DFT results

1. MgCaSeS (space group Amm2, no. 38), -2.4% uniaxial strain parallel to [010]: PBEsol lowest ω_opt(Γ) (< 0 if imaginary) -89.92 1/cm
2. CsFrAt2 (space group P4/mmm, no. 123), biaxial ε∥ = +0.8%, (001) plane: PBEsol strain energy per atom 0.492 meV atom⁻¹, mean in-plane stress (negative in compression) 0.195 GPa